Calculated properties

PbZn5SeTe5 [P3m1], on the lattice of CdZn5SeTe5
functional: GGA-PBE
calculated VBM–CBM gap: 0.4 eV

TiNbN2 [P-6m2]
functional: optB88-vdW
density of states within about 0.2 eV of the Fermi energy: 0.517 states/eV per atom
mean carrier speed at the Fermi energy: 2.238 10⁵ m/s
spin polarization near EF: -12.97 %
maximum atom-resolved spin moment: 0.483 μ_B

Ga2SbAs3 [Imm2]
functional: PET-MAD-S 1.6 (machine-learned potential)
lowest q = 0 optical phonon frequency ν_opt (minus sign if imaginary): 62.76 cm-1

CdS₂Te₂Zn₃ [Cmm2]
functional: r²SCAN
ΔHf: -0.7 eV/atom

Pb8SnSiGe2 [I4/mmm]
functional: PET-OMat-S (machine-learned potential)
G_VRH: 3.46 GPa
Hill-averaged Young's modulus: 10.09 GPa
c11: 49.10 GPa
c12: 35.52 GPa
c13: 33.80 GPa
c33: 49.22 GPa

CoIr₂O₆ [C2/c]
functional: r²SCAN
net magnetization: 0.3 μB/atom

AlSb2PTe5 [P3m1]
functional: LDA
ΔHf: 0.0 eV/atom

Ga₃InN₄ [P6̄m2]
functional: GGA-PBE
mean atomic volume: 13 Å^3/atom